Calculated properties

gas-phase reaction CH3CHCH2 → CH2CH + CH3 by CCSD(T)//PBE0-D3(BJ) (remark: not checked against measurements) -> ΔH_rxn at 298 K 419.6 kJ/mol